First-principles data

Calculations on orthorhombic FeAs2 (iron diarsenide) (Pnnm) (at a pressure of 20 GPa) with PBEsol yield a longest distance from Fe to its first shell of neighbours of 2.286 Å and a change in volume of -9.519 %.